Calculated properties

ordered W0.5Mo0.5 (space group No. 12), on the lattice of TaMo; r2SCAN; mean NN distance: 2.758 Å; ⟨dNN⟩ (W site, 14-fold coordination): 2.975 Å
RbInSbH (space group No. 156), on the lattice of RbGaSbH; r2SCAN; mean NN distance: 2.260 Å; mean distance between the In site and its first-shell neighbors: 1.801 Å